Computed values

compound & space group & functional & result \\
\hline
NiZnSb & F-43m, cubic & PBE & energy span of the middle 80% of the occupied nickel d-projected density of states 2.37 eV \\
LaEuO2S & P3m1 & the free ion's multiplets & 300 K effective moment of the f-block ion in the free-ion limit 3.1 μ_B \\
BaCuCrS3 & Cmcm, orthorhombic & r²SCAN & enthalpy of formation -1.31 eV atom⁻¹ \\
AgIn2AsSe2 & I-4m2, tetragonal & r2SCAN+rVV10 & cell volume per atom 27.8 Å³/atom \\
Nb2V2O7F5 & P1, triclinic & r2SCAN+rVV10 & crystal density 3.83 g/cm3; formation energy with respect to competing phases 44 meV atom⁻¹; crystal binding energy relative to isolated atoms 5.93 eV atom⁻¹ \\
RbIn2NbSe6 & P1, triclinic & r2SCAN+rVV10 & net spin moment 0.00 μ_B/atom \\
PtTeCl & Pnma, orthorhombic & HSEsol & theoretical minimum direct band gap 1.20 eV; theoretical fundamental gap including spin–orbit effects 1.04 eV; crystal density 7.99 g/cm3; formation energy with respect to competing phases 77 meV atom⁻¹ \\
Na3LaAs2 & P-3m1, trigonal & r²SCAN & theoretical band-gap energy 1.32 eV \\